DFT results

| Compound | Symmetry | Theory | Result |
|---|---|---|---|
| Ag2AuF | R3m | r2SCAN | Ag 4d electron count per atom (filled states) 9.9; occupied Ag 4d band center relative to the Fermi level -3.98 eV; Au 5d electron count per atom (filled states) 9.8; occupied Au 5d band center relative to the Fermi level -4.19 eV; F 2p electron count per atom (filled states) 5.7; occupied F 2p band center relative to the Fermi level -5.09 eV |
| Zr8C3As2N3 | P-3m1 | r2SCAN | unscreened Drude plasma energy 2.93 eV; minimum Drude plasma frequency over polarization directions 1.54 eV; lowest volume plasmon energy E$_{p}$ 20.08 eV; plasmonic FOM (−Re ε/Im ε) at 633 nm 0.42; solar absorptance α$_{s}$ (opaque) 42 %; daylight transmittance of a 10 nm film 36 % |
| ScPSe | P4/nmm | r2SCAN | imaginary dielectric function ε$_{2}$ (interband only) at 3 eV 13; imaginary dielectric function ε$_{2}$ (interband only) at 5 eV 11 |
| CuFeI$_{2}$Cl$_{2}$ | P1 | HSE06 | calculated lowest direct bandgap 1.93 eV; calculated energy gap including spin-orbit interaction 1.78 eV |
| MgTi$_{2}$MnIr$_{2}$Al$_{2}$ | P-4m2 | r2SCAN | (V$_{xx}$ − V$_{yy}$)/V$_{zz}$ at the Mn site 0.00; absolute value of the nuclear quadrupole coupling constant of manganese 1.32 MHz; highest pure quadrupole resonance frequency of manganese 0.396 MHz; electric field gradient V$_{zz}$ at Al 0.32 ×10²¹ V/m²; (V$_{xx}$ − V$_{yy}$)/V$_{zz}$ at the Al site 0.36; absolute value of the nuclear quadrupole coupling constant of aluminum 1.15 MHz |
| ScVPt$_{2}$Sn$_{2}$ | Pmn2$_{1}$ | r2SCAN | absolute value of the nuclear quadrupole coupling constant of vanadium 1.34 MHz; highest pure quadrupole resonance frequency of vanadium 0.264 MHz |
| MnIrZn$_{2}$ | Fm-3m | r2SCAN | intensity reflection coefficient at 450 nm 60 %; intensity reflection coefficient at 550 nm 54 %; intensity reflection coefficient at 633 nm 54 %; intensity reflection coefficient at 650 nm 54 % |
| Pd$_{2}$AuGe$_{4}$ | R-3m | r2SCAN | shortest Pd–Ge distance 2.53 Å; shortest Au–Ge distance 2.73 Å |
| Sc$_{6}$MgRu$_{5}$ | Immm | r2SCAN | 3d-projected local density of states at the Fermi level per eV per scandium atom 0.52; 4d-projected local density of states at the Fermi level per eV per ruthenium atom 0.36 |
| Sc2Ru5AlSi2 | P4/mbm | r2SCAN | mean Bader basin volume V$_{Bader}$ of Sc 10.3 Å^3; mean Bader basin volume V$_{Bader}$ of Ru 20.2 Å^3; mean Bader basin volume V$_{Bader}$ of Al 6.7 Å^3; mean Bader basin volume V$_{Bader}$ of Si 9.8 Å^3 |
| Gd4Hf3O12 | P-1 | r2SCAN | mean Bader basin volume V$_{Bader}$ of Gd 14.3 Å^3; mean Bader basin volume V$_{Bader}$ of Hf 10.4 Å^3; mean Bader basin volume V$_{Bader}$ of O 13.9 Å^3 |
| Sr2ZrIrO6 | Fm-3m | r2SCAN | local magnetic moment on Ir 0.46 μB; local magnetic moment on O 0.06 μB |
| Cs$_{2}$MgF$_{4}$ | I4/mmm | r2SCAN | B/G 2.01; longitudinal acoustic velocity 3.64 km s⁻¹; shear wave velocity 1.99 km s⁻¹; mean sound speed 2.22 km s⁻¹; θ$_{D}$ 250 K; glass limit of κ$_{lat}$ 0.61 W/(m K) |
| KTcF$_{5}$ | C2/c | r2SCAN | mean Bader charge on potassium atoms 0.92 e; mean Bader charge on technetium atoms 2.44 e; mean Bader charge on fluorine atoms -0.67 e |
| Ba$_{2}$Ca$_{3}$Pd$_{2}$ | C2/m | r2SCAN | elastic constant C$_{46}$ -2.3 GPa |
| OsI2F6 | P-1 | r2SCAN+rVV10 | mean Bader charge on osmium atoms 2.75 e; mean Bader charge on iodine atoms 0.47 e; mean Bader charge on fluorine atoms -0.61 e |
| Sc$_{4}$Ni$_{2}$CuGa | R-3m | r2SCAN | absolute value of the nuclear quadrupole coupling constant of copper 0.462 MHz; highest pure quadrupole resonance frequency of copper 0.231 MHz; electric field gradient V$_{zz}$ at Ga -0.86 ×10²¹ V/m²; (V$_{xx}$ − V$_{yy}$)/V$_{zz}$ at the Ga site 0.00; absolute value of the nuclear quadrupole coupling constant of gallium 3.57 MHz; highest pure quadrupole resonance frequency of gallium 1.79 MHz |
| Ba$_{2}$AuIn | P4/mmm | r2SCAN | mean Bader charge on barium atoms 1.16 e; mean Bader charge on gold atoms -1.19 e; mean Bader charge on indium atoms -1.13 e |
| ZrGa$_{3}$Al$_{2}$ | Cmmm | r2SCAN | 4d-projected local density of states at the Fermi level per eV per zirconium atom 0.75; 4s-projected local density of states at the Fermi level per eV per gallium atom 0.089; 4p-projected local density of states at the Fermi level per eV per gallium atom 0.20; 3p-projected local density of states at the Fermi level per eV per aluminum atom 0.22 |
| Ba(NH3)2Se2 | P-1 | r2SCAN+rVV10 | b-axis hole mass m$_{h}$,b 0.68 mₑ; m$_{h}$* (2° from a) 1.6 mₑ; hole effective mass at 2° from the c* axis 18 mₑ |
| Cs3Sc2NpSe6 | C2/m | r2SCAN+rVV10 | electric field gradient V$_{zz}$ at Sc 0.34 ×10²¹ V/m²; (V$_{xx}$ − V$_{yy}$)/V$_{zz}$ at the Sc site 0.26; absolute value of the nuclear quadrupole coupling constant of scandium 1.82 MHz; highest pure quadrupole resonance frequency of scandium 0.387 MHz |
| Ti$_{5}$Mn$_{3}$ | P4/mmm | r2SCAN | shear modulus 38.7 GPa; modulus of elasticity 105 GPa; transverse contraction ratio 0.36; mass per unit volume 5.81 g/cm3; modulus of hydrostatic compression 122 GPa; universal anisotropic index 2.4 |
| RhPt | I4$_{1}$/amd | r2SCAN | formation energy from the elements -0.03 eV per atom |
| Y$_{2}$Fe$_{3}$Ru | P6$_{3}$/mmc | r2SCAN | intensity reflection coefficient at 450 nm 52 %; intensity reflection coefficient at 550 nm 54 %; intensity reflection coefficient at 633 nm 56 %; intensity reflection coefficient at 650 nm 57 % |
| Hf$_{2}$TaNbGe$_{2}$ | Immm | r2SCAN | electric field gradient V$_{zz}$ at Ge -1.62 ×10²¹ V/m²; (V$_{xx}$ − V$_{yy}$)/V$_{zz}$ at the Ge site 0.46; absolute value of the nuclear quadrupole coupling constant of germanium 7.69 MHz; highest pure quadrupole resonance frequency of germanium 1.26 MHz |
| Rb$_{2}$SrHgCl$_{6}$ | P2$_{1}$/c | r2SCAN+rVV10 | electric field gradient V$_{zz}$ at Rb -1.58 ×10²¹ V/m²; (V$_{xx}$ − V$_{yy}$)/V$_{zz}$ at the Rb site 0.36; absolute value of the nuclear quadrupole coupling constant of rubidium 5.11 MHz; highest pure quadrupole resonance frequency of rubidium 2.61 MHz; electric field gradient V$_{zz}$ at Sr 0.61 ×10²¹ V/m²; (V$_{xx}$ − V$_{yy}$)/V$_{zz}$ at the Sr site 0.71 |
| AgPtF6 | P-1 | r2SCAN | effective mass of electrons at an angle of 34° to the crystallographic b axis 10 mₑ; m$_{e}$* at 32° from the ab-plane normal 12 mₑ; electron effective mass at 16° from the normal to the bc plane 23 mₑ |
| Sc$_{6}$InS$_{4}$ | Cmcm | r2SCAN | compression modulus 92 GPa |
| Sr$_{2}$Au$_{2}$Zn$_{3}$ | C2/m | r2SCAN | total DOS at the Fermi energy calculated with SOC 0.51 per eV per atom |
| LaYNi$_{2}$B$_{2}$N$_{2}$ | P4mm | r2SCAN | electric field gradient V$_{zz}$ at Ni -0.94 ×10²¹ V/m²; (V$_{xx}$ − V$_{yy}$)/V$_{zz}$ at the Ni site 0.75; absolute value of the nuclear quadrupole coupling constant of nickel 3.68 MHz; highest pure quadrupole resonance frequency of nickel 2.00 MHz |
| AgGaO(SeO$_{4}$) | C2/c | r2SCAN | shear modulus 31.5 GPa; modulus of elasticity 84.7 GPa; transverse contraction ratio 0.34; mass per unit volume 5.66 g/cm3; modulus of hydrostatic compression 86.0 GPa; universal anisotropic index 1.9 |
| Sr$_{2}$GeN$_{2}$ | Cmce | r2SCAN | Ge 4s electron count per atom (filled states) 1.3; occupied Ge 4s band center relative to the Fermi level -8.35 eV; Ge 4p electron count per atom (filled states) 2.0; occupied Ge 4p band center relative to the Fermi level -3.34 eV; N 2p electron count per atom (filled states) 4.5; occupied N 2p band center relative to the Fermi level -2.52 eV |